Q: What does RPBE on r2SCAN geometries give for substitutional Ag on the Ni site in amorphous Ni60Nb40 (site-averaged) (remark: not checked against measurements; a learned potential made the glass; only 1 site gave a value; sites were chosen for an easy hop of the host's atom)?
A: The binding energy to a neighbouring Ni vacancy (positive if they attract) is 0.24 eV and the barrier to hop into a neighbouring Ni vacancy is 0.06 eV.

Task: estimate the PBEsol on r2SCAN geometries result for Mg on Ni's site in amorphous Ni50Zr50 (mean over sites) (remark: not checked against measurements; a learned potential made the glass; only 1 site gave a value; sites were chosen for an easy hop of the host's atom).
Answer: binding energy to a neighbouring Ni vacancy (positive if they attract) 0.25 eV and barrier to hop into a neighbouring Ni vacancy 0.31 eV

Task: estimate the r2SCAN result for substitutional B on the Ni site in amorphous Ni50Ta50 (site-averaged) (remark: not checked against measurements; a learned potential made the glass; only 2 sites gave a value; sites were chosen for an easy hop of the host's atom).
Answer: binding energy to a neighbouring Ni vacancy (positive if they attract) 0.40 eV and barrier to hop into a neighbouring Ni vacancy 1.38 eV

Q: What does r2SCAN give for substitutional Zr on the Ni site in amorphous Ni50Zr50 (site-averaged) (remark: not checked against measurements; a learned potential made the glass; only 1 site gave a value; sites were chosen for an easy hop of the host's atom)?
A: The binding energy to a neighbouring Ni vacancy (positive if they attract) is 0.09 eV and the barrier to hop into a neighbouring Ni vacancy is 0.06 eV.